First-principles data

[HSE06] AgTl2TaO4 [Cm] (remark: without LO-TO splitting): top zone-centre optical mode = 843 1/cm
[r2SCAN+D3(BJ)] SnNb2Se6 [P-3m1, no. 164]: density of electronic states g(E) within roughly 0.2 eV on either side of the Fermi level = 0.494 states/eV per atom
[PET-OMAD-S+D3(BJ) (machine-learned potential)] ordered AlSb0.25As0.75 [P2_1, no. 4]: B0 = 66 GPa
[HSE06] Tl3Pd2 [P-3m1, no. 164], -0.8% biaxial strain parallel to (10-10): lowest zone-center optical phonon frequency (negative if imaginary) = 56.79 1/cm
[PBEsol] In3AlN2As2 [Cm]: lowest zone-center optical phonon frequency (negative if imaginary) = 38.35 1/cm
[r²SCAN] Zn2CdSTe2 [I-4m2, no. 119], -1.5% uniaxial strain parallel to [001] (remark: without LO-TO splitting): top zone-centre optical mode = 255 1/cm
[PBEsol] Au4TiSc3 [P4/mmm, no. 123]: vt (polycrystal) = 1.894 km s⁻¹, elastic-constant Debye temperature TD = 240.6 K
[LDA] SnHf2 [I4/mcm, no. 140]: calculated energy gap = 0.00 eV
[PBEsol] Cd2KBO3BrCl [R3, no. 146]: elastic-constant Debye temperature TD = 183.7 K
[PBEsol] SnTi2O6 [P-31m, no. 162]: harmonic mean of the directional hole effective masses = 1.301 m_0, polycrystalline shear modulus in the Voigt-Reuss-Hill approximation = 111.1 GPa, VRH Young's modulus = 283.3 GPa, c11 = 381.4 GPa, c12 = 149.0 GPa
[optPBE-vdW] Mo2Nb2CN3 [P3m1, no. 156]: density of electronic states g(E) within roughly 0.2 eV on either side of the Fermi level = 0.273 states/eV per atom
[r²SCAN] Zr2ScN3 [Immm, no. 71]: formation energy from the elements = -2.06 eV per atom
[PET-OMat-S (machine-learned potential)] ZnHg2Cd2Se5 [Imm2, no. 44]: formation energy from the elements = -0.46 eV per atom
[SCAN+rVV10] In2Bi2S5 [P-3m1], on the lattice of In2Bi2Se5: density of electronic states g(E) within roughly 0.2 eV on either side of the Fermi level = 0.258 states/eV per atom
[r²SCAN] rhombohedral perovskite AlBiO3 (remark: without LO-TO splitting): top zone-centre optical mode = 743 1/cm
[r2SCAN+rVV10] SnMnTl2Se4 [I-42m, no. 121], same cell size and shape as Tl2MnSnTe4: net magnetization = 0.00 μ_B/atom
[PBEsol] W3Mo2Ta [P4/mmm, no. 123]: mean atomic volume = 15.8 Å³ per atom
[rev-vdW-DF2] NaK2I2Br [Immm, no. 71] (remark: doubtful: it includes the strain energy of another functional's geometry): formation energy from the elements = -1.73 eV per atom
[PBEsol] SnSi4Ge2C [Pm, no. 6], +1% biaxial strain parallel to (001): density of electronic states g(E) within roughly 0.2 eV on either side of the Fermi level = 0.130 states/eV per atom, strain energy Es = 1.865 meV atom⁻¹, direction-averaged in-plane stress σip (positive for tension) = 1.671 GPa
[WC] Sr6Ca2N4Se [R3m] (remark: doubtful: it includes the strain energy of another functional's geometry): formation energy from the elements = -1.06 eV per atom
[r²SCAN] VNbMg4As6 [Cm, no. 8]: mean Nb-site bond distance (CN = 4) = 2.504 Å
[MS1] YKFr2Br6 [Fm-3m, no. 225]: mean atomic volume = 42.4 Å³ per atom
[MACE-MPA-0 (machine-learned potential)] LaYBi2 [R-3m], -0.5% biaxial strain in the (10-10) plane: mean atomic volume = 34.2 Å³ per atom
[rVV10] ZrLi2Cl6 [R-3, no. 148]: B0 = 20 GPa